| crystal | symmetry | system | experimental value | method | result |
|---|---|---|---|---|---|
| HfCrSn2 | Pmma | - | - | r²SCAN | magnetic moment per atom 0.00 μB/atom |
| GaTi3N4 | P3m1 | - | - | r²SCAN | formation energy per atom -1.58 eV atom⁻¹ |
| CuAl2O4 | I-42d | double counting: following, bands: r2scan, kelvin: 600 | - | r²SCAN+DMFT at 600 K, paramagnetic | PM-phase electronic gap within DMFT 4.4 eV; largest screened local moment along one axis from paramagnetic DMFT 0.90 μ_B; largest instantaneous local magnetic moment along one axis from DMFT 0.97 μ_B |
| Li4Hg2O3 | C2/m | (110)-oriented surface | - | r²SCAN | surface formation energy 0.40 J/m^2 |
| ScBe3AlC3 | R3m | - | - | diffusion Monte Carlo on cohesion (with LDA's fixed nodes) | cohesive energy E_coh from diffusion quantum Monte Carlo 5.40 eV atom⁻¹ |
| trigonal Ti2C | R-3m | - | - | r²SCAN | compression modulus 143 GPa |
| AuGaZrO4 | P-1 | - | - | r²SCAN | calculated minimum direct energy gap 1.46 eV |
| LiF | Fm-3m | - | band gap 14.0 eV | HSE | calculated electronic band gap 11.79 eV |